orthorhombic ScGdO<sub>3</sub>, +3% uniaxial strain along [100] / DFT-r2SCAN / magnetic moment: 1.40 μB per atom